Computed values

V2NbCu3 [P4/mmm, #123] was studied in DFT (PBEsol), where its C33 equals 252.2 GPa, its C44 equals 124.6 GPa, its νH equals 0.342, its longitudinal acoustic velocity (polycrystalline average) equals 5.742 km s⁻¹, its polycrystalline transverse sound velocity equals 2.812 km s⁻¹ and its θD from the mean sound velocity equals 400.6 K.
Co4Pt3Mn2 [C2/m, #12] ((001) in-plane biaxial strain of -2.4%) was studied in PBEsol+DMFT, where its largest paramagnetic-state d-shell local moment at long times equals 3.163 Bohr magnetons and its largest equal-time local magnetic moment of any d shell equals 3.431 Bohr magnetons.